amorphous Se$_{89}$Sb$_{11}$ / r2SCAN+rVV10 / high-frequency dielectric constant ε$_{∞}$: 7.69 / relative permittivity ε$_{r}$ (static): 10.1